DFT results

We ran r²SCAN on orthorhombic ReScB4 in No. 65 and found that its calculated VBM–CBM gap is 0.00 eV. When (C2H5)3SnN(CH3)2 (T = 350 °C) is calculated with B3LYP-D3(BJ) saddle energies with OrbMol vibrations in transition-state theory, the log₁₀ of the selectivity S for oxide is 6.78. When the (001) surface of BaOs2Si2 in I4/mmm (another cut) is calculated with PBE, the E_surf is 0.94 J/m2. We ran PBE on L12 Ni3Ge(111) surface (non-spin-polarized) and found that its workfunction is 4.89 eV. When tetragonal ZrCaTe(001) surface in No. 139 is calculated with r²SCAN+rVV10, the workfunction is 2.23 eV. We ran r²SCAN on tetragonal Ga3Ta(110) surface in No. 139 and found that its workfunction is 4.00 eV. When orthorhombic Ni4MgY4 in No. 71 is calculated with r²SCAN, the net spin moment is 0.00 μ_B/atom. When trigonal CaAs2O6 in No. 162 is calculated with r²SCAN+rVV10, the average volume per atom is 11.4 Å^3/atom. When monoclinic Na9N3Cl8 in No. 12 is calculated with DD-RSH-CAM, the calculated VBM–CBM gap is 7.73 eV. We ran r²SCAN on cubic Sc2MgS4 in No. 227 and found that its ΔHf is -2.06 eV atom⁻¹. We ran r²SCAN+rVV10 on half-Heusler SnPtZr and found that its ΔHf is -1.15 eV atom⁻¹. We ran r²SCAN, against HSE06's band edges on a vacancy on the Tl sublattice in triclinic TlAsSe2 in No. 1 and found that its EA − EV is 0.46 eV and its min(ET − EV, EC − ET) for the deepest defect level is 0.46 eV. When cubic Pt4BaCs in No. 216 is calculated with r²SCAN+rVV10, the average volume per atom is 21.1 Å^3/atom. When cubic Zn4P6ON12 in No. 217 is calculated with r²SCAN, the ΔHf is -0.69 eV atom⁻¹. We ran our DFT code (PBEsol) on HfO2: polar orthorhombic HfO2 with 1 O, 1 Y and 2 H added, and 1 Hf removed, in charge state +1, structure d3e246 and found that its energy difference ΔE with respect to the starting configuration is -0.23 eV. When interstitial H in ZrMnFeSi2 in I-4m2 is calculated with r²SCAN, the binding energy of an extra hydrogen atom to the host lattice is -0.46 eV, the V(host + one H atom) − V(host) is 2.6 Å³ and the change in the cell's net magnetic moment due to a single hydrogen interstitial is 0.70 μ_B. When W2MoReC4 in Pmm2 is calculated with r²SCAN, the average volume per atom is 10.3 Å^3/atom. We ran HSE06 on Al2SnO4 in R3 and found that its calculated lowest direct bandgap is 4.88 eV, its density is 3.75 g/cm3 and its energy above the convex hull of competing phases is 111 meV per atom. We ran r²SCAN on monoclinic BeK2O2 in No. 14 and found that its calculated VBM–CBM gap is 3.50 eV. When tetragonal RuLaSi in No. 129 is calculated with r²SCAN, the density is 6.88 g/cm3, the energy above the convex hull of competing phases is -32 meV per atom, the E_coh is 5.81 eV atom⁻¹ and the DOS at the Fermi level is 0.72 per eV per atom. We ran r²SCAN on hexagonal FeCrP2 in No. 194 and found that its density is 5.75 g/cm3, its energy above the convex hull of competing phases is 155 meV per atom, its E_coh is 4.09 eV atom⁻¹ and its DOS at the Fermi level is 0.42 per eV per atom. We ran r²SCAN on LiScTiO4 in P4122 and found that its average volume per atom is 11.2 Å^3/atom. When Si: the Si(001) surface with 1 C, 1 Si, 1 Sn and 2 H added, structure bc6720 is calculated with our DFT code (PBEsol), the energy difference ΔE with respect to the starting configuration is -2.11 eV. When cubic Nb3P4S3 in No. 229 is calculated with r²SCAN, the average volume per atom is 16.5 Å^3/atom. When Al3Sc with 6% Ti substituted for Sc is calculated with VASP (PBEsol), unrelaxed, the anti-phase boundary (APB) energy on the primary slip plane is 655 mJ/m², the anti-phase boundary (APB) energy on the cross-slip plane is 496 mJ/m² and the lattice parameter change on solute addition is -0.816 %. When Cl–Si–O–Si(NH)(O)–F dimers at +2% strain is calculated with VASP (PBE, initial state), the O 1s CLS is -0.38 eV and the 2p core-level shift (CLS) of the right-hand silicon atom is 1.77 eV. We ran PBE on the (111) surface of U3Si in Pm-3m and found that its workfunction is 3.39 eV. We ran VASP (PBEsol with hybrid band edges) on GaAs, doped with 10^19.62 cm⁻³ Mg, grown at 400 °C with anion share 0.6 and found that its log10 of the free hole concentration p in cm⁻³ is 17.75, its common logarithm of the compensating charge per cubic centimetre is 19.14 and its solute supersaturation Δμ is 0.440 eV. When orthorhombic SiNF in No. 29 is calculated with r²SCAN, the calculated lowest direct bandgap is 6.32 eV. When interstitial H in orthorhombic ZrY2Se5 in No. 62 is calculated with the study of a defect (r²SCAN, against HSE06's band edges), the defect formation energy (DFE) with EF at the center of the band gap, under defect-favoring growth conditions is 1.62 eV and the H⁺ interstitial formation energy at the valence band edge is 0.81 eV. Experimentally, LaH2 (Fm-3m) has a density of 5120 kg/m³. When cubic LaH2 is calculated with r²SCAN+rVV10, the density is 5.20 g/cm3, the energy above the convex hull of competing phases is -16 meV per atom, the E_coh is 3.72 eV atom⁻¹ and the DOS at the Fermi level is 0.30 per eV per atom. We ran HSE06 on Li2ZnH4 in Fd-3m and found that its calculated VBM–CBM gap is 3.88 eV.